Calculations on the aqueous cleavage of the Si-O bond of Si(CH2CH2CF3)(CH3)2-OSiH3 (a cluster model of a silylated oxide or low-k film) by water (helped by H3PO4) (3 further explicit waters, etchant at 1 mol/L, direct path with no adduct) with ωB97M-V/SMD//B3LYP-D4 (remark: this method missed its lab check) yield a Gibbs free energy of activation ΔG‡ at 25 °C for the greatest climb from the reactants or any previously reached minimum of 102.1 kJ mol⁻¹, a log10 of the reaction rate per bond in 1/s from the Eyring equation at 25 °C with 1 M etchant of -5.1 and an Eyring log(k2/M⁻¹ s⁻¹) per bond at 25 °C and infinite dilution of -5.1.

With r2SCAN+rVV10 on rev-vdW-DF2 geometries, we obtain for an ordered monolayer of the phosphonic acid C11H23O3P (R-PO(OH)2 → RPO3H* + H*, R = undec-10-enyl, H* on a surface anion) on pristine (110) surface of rutile SnO2 (remark: not checked against measurements; sensitive to the slab's thickness; a small difference, which magnifies errors; at one density or more, not every molecule is bonded to the surface; at one density or more, protons moved, so the layer isn't quite the equation's product; at one density or more, a proton has passed between the heads, so the equation gives their average form) a grafting energy per additional molecule between grafting densities of 3.11 and 4.66 nm⁻² (negative = favourable) of -2.0 eV.